Calculated properties

* beta-Ga₂O₃ (space group C2/m), Li dopant on a Ga site next to a Ti dopant on a Ga site, charge 0, spin 1/2, on the Ga site with 4 O at a mean 1.84 Å and the Ga site with 6 O at a mean 2.00 Å, about C1 symmetry, nucleus: O with 3 Ga at 1.85 to 2.00 Å, 2.51 Å from the atom with the most spin: HSE ¹⁷O A_iso -32.0 MHz, anisotropic part b of the ¹⁷O hyperfine interaction (A∥ = a_iso + 2b) -22.1 MHz, oxygen-17 quadrupole coupling constant (QCC) 3.51 MHz, asymmetry parameter η 0.10, Voronoi atomic spin population ρ 0.125 electrons, s contribution to the site's PAW-sphere spin magnetisation 0.005 electrons
* o-HfO₂ (space group Pca2₁), Al dopant on a Hf site next to a Si dopant on a Hf site, charge 0, spin 1/2, about C1 symmetry, nucleus: O with 1 Al at 1.95 Å and 2 Hf at 2.25 to 2.41 Å, with the most spin: PBEsol on HSE06 geometries (remark: a lower, rearranged state exists; the electron may be partly the host's own) ¹⁷O A_iso -27.3 MHz, anisotropic part b of the ¹⁷O hyperfine interaction (A∥ = a_iso + 2b) -90.0 MHz, oxygen-17 quadrupole coupling constant (QCC) -8.18 MHz, Voronoi atomic spin population ρ 0.588 electrons
* α-Al₂O₃ (space group R3̄c), Hg dopant on an Al site, charge 0, spin 1/2, about C1 symmetry, nucleus: O with 3 Al at 1.83 to 1.96 Å and 1 Hg at 2.28 Å, 2.69 Å from the atom with the most spin: PBEsol on HSE06 geometries ¹⁷O A_iso -8.17 MHz, anisotropic part b of the ¹⁷O hyperfine interaction (A∥ = a_iso + 2b) -13.0 MHz, oxygen-17 quadrupole coupling constant (QCC) 1.66 MHz, Voronoi atomic spin population ρ 0.078 electrons
* monoclinic ZrO₂ (space group P2₁/c), Ga dopant on a Zr site next to a La dopant on a Zr site, charge -1, spin 1/2, about C1 symmetry, nucleus: O with 3 Zr at 2.06 to 2.14 Å, 2.71 Å from the atom with the most spin: HSE (remark: this charge is never the stable one) ¹⁷O A_iso -4.74 MHz, anisotropic part b of the ¹⁷O hyperfine interaction (A∥ = a_iso + 2b) -3.35 MHz, oxygen-17 quadrupole coupling constant (QCC) -0.58 MHz, asymmetry parameter η 0.54, Voronoi atomic spin population ρ 0.018 electrons, s contribution to the site's PAW-sphere spin magnetisation 0.001 electrons
* ordered Hf₀.₅Zr₀.₅O₂ (space group Pc), F dopant on an O site next to a Ti dopant on a Hf site, polar orthorhombic phase, Hf and Zr in alternate (001) planes, charge -1, spin 1, on the O site with 2 Hf and 1 Zr at a mean 2.11 Å, about C1 symmetry, nucleus: O with 2 Zr at 2.09 to 2.21 Å, 1 Hf at 2.13 Å and 1 Ti at 2.22 Å, 2.22 Å from the atom with the most spin: HSE ¹⁷O A_iso 1.14 MHz, anisotropic part b of the ¹⁷O hyperfine interaction (A∥ = a_iso + 2b) -0.91 MHz, oxygen-17 quadrupole coupling constant (QCC) -1.23 MHz, asymmetry parameter η 0.67, Voronoi atomic spin population ρ 0.037 electrons, net p-electron spin within the atom's projector augmented-wave sphere 0.005 electrons